Simulation summary

Task: estimate the r2SCAN+rVV10 result for an isolated Pt adatom on Al(111) under 1.5% biaxial tensile strain (remark: this method missed its lab check on metal adatoms; one such structure, met by chance).
Answer: adsorption energy from the free atom, once it has entered or rearranged the surface -7.224 eV

Task: estimate the r2SCAN+rVV10 result for a single Bi adatom on Si(111), with one Cl on each top Si atom (remark: this method missed its lab check on metal adatoms; one such structure, met by chance).
Answer: adsorption energy from the free atom, once it has entered or rearranged the surface -1.085 eV